With r2SCAN meta-GGA, we obtain for the (110) surface of Sc4C3 (space group I-43d) (ending in half a plane of C over C and Sc, from the bulk band edges) an ionization energy of 3.53 eV. Calculations on the (100) surface of Na2Pd(NO3)4 (space group P21/c) (ending in O over O and N, from the bulk band edges) with HSE06 hybrid DFT yield an ionization energy of 7.52 eV. Calculations on the (100) facet of barium titanium phosphide (Ba₄TiP₄) (space group #218) (outermost layer 4 Ba (out of Ba₄P₂), subsurface 2 Ba, 2 P, 4 P and 3 Ti, from the bulk band edges) with r2SCAN+rVV10 yield an ionization energy of 2.56 eV. Calculations on the (10-10) surface of ZnS (space group P3m1) (ending in Zn3S3 over Zn3S3, from the bulk band edges) with HSE06 hybrid DFT yield an ionization energy of 6.99 eV. Experiment gives ZnS (phase not stated) an ionisation energy of 7.5 eV (photothreshold).